First-principles data

Within r2SCAN+rVV10, orthorhombic PbCl₂ is found to have a single-crystal elastic constant C44 of 11.9 GPa, a single-crystal elastic constant C55 of 6.5 GPa and a single-crystal elastic constant C66 of 25.6 GPa.

ScGaAl [P6₃/mmc] was studied in r2SCAN, where its single-crystal elastic constant C11 equals 195 GPa, its single-crystal elastic constant C12 equals 54.0 GPa, its single-crystal elastic constant C13 equals 53.8 GPa, its single-crystal elastic constant C33 equals 126 GPa and its single-crystal elastic constant C44 equals 85.4 GPa.

Within r2SCAN, CaMgIn₆ [P6̄m2] is found to have a single-crystal elastic constant C11 of 54.1 GPa, a single-crystal elastic constant C12 of 40.3 GPa, a single-crystal elastic constant C13 of 36.0 GPa, a single-crystal elastic constant C33 of 49.4 GPa and a single-crystal elastic constant C44 of 5.8 GPa.

Sc₆Mn₂Sn [Immm] was studied in r2SCAN, where its single-crystal elastic constant C44 equals 28.1 GPa, its single-crystal elastic constant C55 equals 46.2 GPa and its single-crystal elastic constant C66 equals 41.6 GPa.

Ca₄PNSe [Cmcm] was studied in r2SCAN, where its single-crystal elastic constant C11 equals 112 GPa, its single-crystal elastic constant C12 equals 28.0 GPa, its single-crystal elastic constant C13 equals 37.8 GPa, its single-crystal elastic constant C22 equals 129 GPa, its single-crystal elastic constant C23 equals 29.7 GPa and its single-crystal elastic constant C33 equals 111 GPa.

Within r2SCAN, Zr2Pd4Pt [C2/m] is found to have a single-crystal elastic constant C46 of -0.5 GPa.

Sr6HoSc(BO3)6 [R-3] was studied in r2SCAN, where its single-crystal elastic constant C15 equals 8.3 GPa.

Within r2SCAN+rVV10, Cs₆AlSb₃ [P2₁/m] is found to have a single-crystal elastic constant C44 of 9.1 GPa, a single-crystal elastic constant C55 of 11.6 GPa, a single-crystal elastic constant C66 of 7.2 GPa, a single-crystal elastic constant C15 of -2.1 GPa, a single-crystal elastic constant C25 of 0.9 GPa and a single-crystal elastic constant C35 of 0.2 GPa.

Within r2SCAN, Nb₄AuC₂S [P6̄m2] is found to have a single-crystal elastic constant C11 of 329 GPa, a single-crystal elastic constant C12 of 98.0 GPa, a single-crystal elastic constant C13 of 166 GPa, a single-crystal elastic constant C33 of 320 GPa and a single-crystal elastic constant C44 of 99.6 GPa.

Within r2SCAN, Sc₅Si₃ [I4/mcm] is found to have a single-crystal elastic constant C11 of 185 GPa, a single-crystal elastic constant C12 of 28.8 GPa, a single-crystal elastic constant C13 of 66.9 GPa, a single-crystal elastic constant C33 of 110 GPa, a single-crystal elastic constant C44 of 58.4 GPa and a single-crystal elastic constant C66 of 51.5 GPa.

La₈Rh₅Cu [I4̄] was studied in r2SCAN, where its single-crystal elastic constant C11 equals 88.7 GPa, its single-crystal elastic constant C12 equals 38.4 GPa, its single-crystal elastic constant C13 equals 42.7 GPa, its single-crystal elastic constant C33 equals 90.8 GPa, its single-crystal elastic constant C44 equals 11.3 GPa and its single-crystal elastic constant C66 equals 10.1 GPa.

Within r2SCAN+U+rVV10, CrCl₃ [C2/m] is found to have a single-crystal elastic constant C11 of 74.9 GPa, a single-crystal elastic constant C12 of 20.9 GPa, a single-crystal elastic constant C13 of 6.2 GPa, a single-crystal elastic constant C22 of 75.7 GPa, a single-crystal elastic constant C23 of 6.0 GPa and a single-crystal elastic constant C33 of 28.5 GPa.

Within r2SCAN+U, Tm₂V₂O₇ pyrochlore is found to have a single-crystal elastic constant C11 of 391 GPa, a single-crystal elastic constant C12 of 135 GPa and a single-crystal elastic constant C44 of 91.7 GPa.

Within r2SCAN, MgCu₂P₄ [Fddd] is found to have a single-crystal elastic constant C11 of 126 GPa, a single-crystal elastic constant C12 of 68.8 GPa, a single-crystal elastic constant C13 of 57.0 GPa, a single-crystal elastic constant C22 of 151 GPa, a single-crystal elastic constant C23 of 66.0 GPa and a single-crystal elastic constant C33 of 170 GPa.

CrIr₄ [I4/m] was studied in r2SCAN, where its single-crystal elastic constant C11 equals 563 GPa, its single-crystal elastic constant C12 equals 176 GPa, its single-crystal elastic constant C13 equals 210 GPa, its single-crystal elastic constant C33 equals 512 GPa, its single-crystal elastic constant C44 equals 247 GPa and its single-crystal elastic constant C66 equals 216 GPa.

Within r2SCAN+rVV10, La6P5F [C2/m] is found to have a single-crystal elastic constant C11 of 126 GPa, a single-crystal elastic constant C12 of 38.9 GPa, a single-crystal elastic constant C13 of 50.7 GPa, a single-crystal elastic constant C22 of 127 GPa, a single-crystal elastic constant C23 of 51.1 GPa and a single-crystal elastic constant C33 of 115 GPa.

Within r2SCAN+U, MgFeGe2O6 [C2/c] is found to have a single-crystal elastic constant C46 of 13.6 GPa.

ScRhSi [Pnma] was studied in r2SCAN, where its single-crystal elastic constant C11 equals 242 GPa, its single-crystal elastic constant C12 equals 87.5 GPa, its single-crystal elastic constant C13 equals 115 GPa, its single-crystal elastic constant C22 equals 265 GPa, its single-crystal elastic constant C23 equals 136 GPa and its single-crystal elastic constant C33 equals 246 GPa.

Within r2SCAN+rVV10, C₁₂H₁₂Ho₂N₂O₁₆ [P1̄] is found to have a single-crystal elastic constant C11 of 56.9 GPa, a single-crystal elastic constant C12 of 35.8 GPa, a single-crystal elastic constant C13 of 37.7 GPa, a single-crystal elastic constant C22 of 68.1 GPa, a single-crystal elastic constant C23 of 34.8 GPa and a single-crystal elastic constant C33 of 59.0 GPa.

Within r2SCAN, Mo3B [Cmcm] is found to have a single-crystal elastic constant C11 of 441 GPa, a single-crystal elastic constant C12 of 199 GPa, a single-crystal elastic constant C13 of 199 GPa, a single-crystal elastic constant C22 of 417 GPa, a single-crystal elastic constant C23 of 247 GPa and a single-crystal elastic constant C33 of 434 GPa.

BaPdIrO₆ [P312] was studied in r2SCAN, where its single-crystal elastic constant C11 equals 176 GPa, its single-crystal elastic constant C12 equals 95.4 GPa, its single-crystal elastic constant C13 equals 64.1 GPa, its single-crystal elastic constant C33 equals 114 GPa, its single-crystal elastic constant C44 equals 34.3 GPa and its single-crystal elastic constant C15 equals -13.1 GPa.

La₆MgIn [P4/mmm] was studied in r2SCAN (remark: elastically unstable), where its single-crystal elastic constant C11 equals 68.7 GPa, its single-crystal elastic constant C12 equals 6.5 GPa, its single-crystal elastic constant C13 equals 22.7 GPa, its single-crystal elastic constant C33 equals 37.6 GPa, its single-crystal elastic constant C44 equals 20.7 GPa and its single-crystal elastic constant C66 equals -1.2 GPa.

PrMg₂Cu₉ [P6₃/mmc] was studied in r2SCAN, where its single-crystal elastic constant C11 equals 168 GPa, its single-crystal elastic constant C12 equals 78.6 GPa, its single-crystal elastic constant C13 equals 76.6 GPa, its single-crystal elastic constant C33 equals 178 GPa and its single-crystal elastic constant C44 equals 42.7 GPa.

Pt₂CuAu [R3̄m] was studied in r2SCAN, where its single-crystal elastic constant C11 equals 344 GPa, its single-crystal elastic constant C12 equals 164 GPa, its single-crystal elastic constant C13 equals 153 GPa, its single-crystal elastic constant C33 equals 281 GPa, its single-crystal elastic constant C44 equals 32.9 GPa and its single-crystal elastic constant C14 equals 11.2 GPa.